Computed values

compound  case  method  remark  log10 of the rate coefficient for molecular desorption in s⁻¹ at 150 °C  log10 of the rate coefficient for molecular desorption in s⁻¹ at 250 °C
amorphous HfO$_{2}$ with 6.7 OH per 100 Å² of surface  trichloro(cyclopentadienyl)hafnium adsorbed on a full inhibitor layer of acetylacetone (enol) (bound by Hacac + OH* → C5H7O2* + H2O; 3.3 per nm²), less one molecule per cell,, 1.19 nm² cell  transition-state theory on optB88-vdW//r²SCAN+rVV10  not checked against measurements; one patch of a glass that a learned potential made; with estimated vibrations  11.0  12.3
clean (100) surface of TiN  bis(ethylcyclopentadienyl)ruthenium adsorbed on a full inhibitor layer of octylphosphonic acid (bound by OctPO3H2 → PC8H18O3* + ½ H2; 5.0 per nm²), less one molecule per cell,, 1.78 nm² cell  transition-state theory on optB88-vdW//r²SCAN+rVV10  not checked against measurements; its electronic state is in doubt; with estimated vibrations  10.7  12.2